According to r2SCAN+rVV10, the reaction C=C + HBr → C(Br)-CH of one molecule with one C=C bond in amorphous C96H54 (a-C:H, [H] = 36 at.%) (at one 1.35 Å bond picked for a low transition state, with the attacked C bonded to 1 H and 2 C, and the double bond's other C to 1 H and 2 C at angles of 118° and 125° to the bond, in the product) (remark: the glass is a bond-switching model) has a distance from the attacked C to the double bond's other C of 1.53 Å, a separation between the C under attack and the incoming molecule's Br of 2.02 Å, a separation between the incoming molecule's Br and the transferred H of 3.20 Å and a distance from the double bond's other C to the transferred H of 1.09 Å.